single-silanol-terminated (101) surface of α-cristobalite SiO₂ with a hydroxyl density of 4.9 nm⁻², etch step (*O)TiF3 + HF(g) → *OH + TiF4(g) (HF breaking the last Ti-O back bond; once the site has reacted with 2 HF; Ti in place of the reacting Si atom; the site also has a dative bond to *OH), lateral cell size: 1.63 nm²
functional: RPBE//r2SCAN+rVV10
remark: not checked against measurements; a better way to the gas may need less
desorption energy E_des of the volatile product: -0.35 eV